Computed values

r2SCAN with semicore states gives a Zn atom (bonded to 4 O at 1.92 to 2.00 Å) in amorphous In-Ga-Zn oxide (In:Ga:Zn = 1:3:6) (defect-free, quenched sample 8) (remark: such values missed their lab check; a learned potential made the glass) a ⁶⁷Zn C_Q of 24.9 MHz.